Simulation summary

Crystal, Symmetry, Method, E_f [eV atom⁻¹]
Ba2Sc2Se5, P-3m1, r2SCAN, -1.99